Calculated properties

Formula & Case & Functional & Remark & Result \\
\hline
amorphous SiO2 with 4.1 OH per nm² & reaction O-[C8H11O2Si]* + HfCp(NMe2)3 → O-Hf(C5H5)(NMe2)2* + [C8H11O2Si]NMe2 (HfCp(NMe2)3 = (cyclopentadienyl)tris(dimethylamido)hafnium) at a full inhibitor layer of trimethoxy(phenyl)silane (bound by SiPh(OMe)3 + H* → SiC8H11O2* + CH4O; 2.1 per nm²), 1.45 nm² cell & rev-vdW-DF2//r²SCAN+rVV10 & not checked against measurements; one patch of a glass that a learned potential made; the slab has a lower form & saddle-point energy relative to the isolated reactants 1.87 eV; E$_{TS}$ − E$_{IS}$, with the adsorbed state as initial state (IS) 2.55 eV; ΔE$_{rxn}$ (separated reactants → adsorbed products) 1.15 eV; reaction energy from the separated reactants to the separated products -0.13 eV \\
a-InGaZnO$_4$ & H atom (neighbours Ga at 1.65 Å (which has 4 O), Zn at 1.70 Å (4 O); nearest O at 2.36 and 2.51 Å) at interstitial H (charge -1; as H on metal; nearest metals Ga at 1.7 Å, Zn at 1.7 Å, Zn at 2.8 Å, Ga at 3.1 Å and Zn at 3.2 Å) & LAK on r²SCAN geometries & such values missed their lab check, which had only other elements; a learned potential made the glass; usually not the lowest form at this charge & C_Q (e²qQ/h) of ²H 0.076 MHz; electric-field-gradient (EFG) asymmetry η 0.28 \\
Cu (111), bare & HfCl4 adsorbed on a full inhibitor layer of 2,2,6,6-tetramethyl-3,5-heptanedione (enol) (bound by Hthd → C11H19O2* + ½ H2; 1.3 per nm²), A = 1.48 nm² per cell & optB88-vdW//r²SCAN+rVV10 & not checked against measurements; the inhibitors move aside, over an unknown barrier & ΔE$_{ads}$ for the molecularly adsorbed state (negative = stable) -0.75 eV \\
amorphous mixed oxide of indium, gallium and zinc in the atomic proportions 10:1:1 & O atom (bonded to 3 In; 2.96 Å from the defect) at an O vacancy (charge +2; the missing O was bonded to 3 In; nearest metals In at 2.3 Å, In at 2.3 Å, In at 2.5 Å, In at 3.1 Å and In at 3.2 Å) & r²SCAN & not checked against measurements; a learned potential made the glass; without the cell's charged background, about 0.2 eV higher per unit of positive charge; with the core hole its sign may differ & O 1s BE shift (initial state only) vs. mean O BE of the defect-free film 0.01 eV; initial-state O 1s core-level binding energy shift relative to the same atom in the defect-free structure 0.23 eV \\